{"compound": "YZnAsO", "space_group": "P4/nmm", "method": "DFT-r2SCAN", "net moment [μB/atom]": 0.00}
{"compound": "TiN: the TiN(001) surface with 1 Cl, 1 O and 1 H added, and 1 Ti removed, structure ca0db9", "method": "PBEsol", "energy from the start [eV]": -0.60}